Simulation summary

r²SCAN+rVV10 gives a neutral Nb vacancy in NbMoSe2Te2 (P-6m2) (24-atom cell) an average outward breathing displacement of the defect's nearest neighbours of 0.070 Å and a maximum host-atom displacement of 0.100 Å.